Q: What does MACE-MPA-0 (machine-learned potential) give for Ru2Co2PtAl5 (space group P4mm) (under uniaxial strain of -2.4% in the [001] direction)?
A: The volume is 12.9 Å³/atom.

Task: estimate the PBE+D3(BJ) result for β-GaS (space group P63/mmc) (under uniaxial strain of +0.75% in the [1-100] direction).
Answer: energy relative to the unstrained cell 0.337 meV/atom and uniaxial stress, positive in tension 0.756 GPa

Q: What does DFT (PBEsol) give for In2O (space group Pn-3m)?
A: The density of states within about 0.2 eV of the Fermi level is 0.506 states/eV per atom, the elastic constant C11 is 68.72 GPa, the elastic constant C12 is 45.27 GPa and the elastic constant C44 is -13.74 GPa.

Q: What does RPBE give for Co3NiC2 (space group Pm) (+2.4% equibiaxial strain in (001), other strain components zero)?
A: The computed band gap is 0.00 eV.